Simulation summary

When ScFeAsTe [P3m1, no. 156] is calculated with DFT (r2SCAN), the stabilisation of the most favourable collinear or non-collinear magnetic structure with respect to FM is 129 meV per magnetic atom.
When Mn3B4 [Immm, no. 71] is calculated with DFT (LDA), the stabilisation of the most favourable collinear or non-collinear magnetic structure with respect to FM is 8 meV per magnetic atom.
We ran r²SCAN+U on Mo3TcO11 [Cm, no. 8] and found that its stabilisation of the most favourable collinear or non-collinear magnetic structure with respect to FM is 166 meV per magnetic atom.
When Mn7Fe16O32 [P-1, no. 2] is calculated with r²SCAN+U, the stabilisation of the most favourable collinear or non-collinear magnetic structure with respect to FM is 200 meV per magnetic atom.
When YFePdAs2 [P3m1] is calculated with DFT (r2SCAN), the stabilisation of the most favourable collinear or non-collinear magnetic structure with respect to FM is 133 meV per magnetic atom.
When Ca4Y2Mn3Al9 [P-3m1, no. 164] is calculated with DFT (r2SCAN), the stabilisation of the most favourable collinear or non-collinear magnetic structure with respect to FM is 136 meV per magnetic atom.
When Fe3ScO6 [C2/c] is calculated with DFT (r2SCAN), the stabilisation of the most favourable collinear or non-collinear magnetic structure with respect to FM is 330 meV per magnetic atom.
We ran DFT (r2SCAN) on ordered Sr0.5Ca1.5NiIrO6 [Pnn2, no. 34] and found that its stabilisation of the most favourable collinear or non-collinear magnetic structure with respect to FM is 53 meV per magnetic atom.
When CuFeO2 [I4_1cd, no. 110] is calculated with r²SCAN+U, the stabilisation of the most favourable collinear or non-collinear magnetic structure with respect to FM is 188 meV per magnetic atom.
We ran r²SCAN+U on Rb13Fe17O32 [I-4, no. 82] and found that its stabilisation of the most favourable collinear or non-collinear magnetic structure with respect to FM is 332 meV per magnetic atom.